Simulation summary

[LAK on r²SCAN geometries] indium gallium oxide (amorphous, 3 In per 1 Ga), metal with a share of the trapped electrons at an O vacancy (charge 0) (remark: such values missed their lab check, which had only other elements; a learned potential made the glass; most sites may ionize in a larger cell; some sites aren't minima in HSE06; some sites include a lasting rearrangement of the glass): average absolute ¹¹⁵In quadrupole coupling constant C_Q over 36 sites occupied by In = 219 MHz, ¹¹⁵In quadrupole coupling e²qQ/h (C_Q), smallest magnitude among 36 sites occupied by In = 97 MHz, largest absolute ¹¹⁵In quadrupole coupling constant C_Q among 36 sites where the atom is In = 402 MHz, SD (1σ) of abs(C_Q) for ¹¹⁵In over 36 In sites = 72 MHz, mean absolute nuclear quadrupole coupling constant C_Q of indium-115 across the 5 sites with 3 bonded oxygen neighbours = 311 MHz, mean absolute nuclear quadrupole coupling constant C_Q of indium-115 across the 17 sites with 4 bonded oxygen neighbours = 208 MHz
[HSE06 on r²SCAN geometries] amorphous In-Zn oxide (In:Zn = 5:1), metal with a share of the trapped electrons at interstitial H (charge -1; with two electrons trapped on metals) (remark: such values missed their lab check, which had only other elements; a learned potential made the glass; most sites may ionize in a larger cell; some sites aren't minima in HSE06; most sites include a lasting rearrangement of the glass; most sites are probably less stable than at charge +1): average absolute ¹¹⁵In quadrupole coupling constant C_Q over 44 sites occupied by In = 270 MHz, ¹¹⁵In quadrupole coupling e²qQ/h (C_Q), smallest magnitude among 44 sites occupied by In = 89 MHz, largest absolute ¹¹⁵In quadrupole coupling constant C_Q among 44 sites where the atom is In = 449 MHz, SD (1σ) of abs(C_Q) for ¹¹⁵In over 44 In sites = 96 MHz, mean absolute nuclear quadrupole coupling constant C_Q of indium-115 across the 13 sites with 3 bonded oxygen neighbours = 361 MHz, mean absolute nuclear quadrupole coupling constant C_Q of indium-115 across the 17 sites with 4 bonded oxygen neighbours = 216 MHz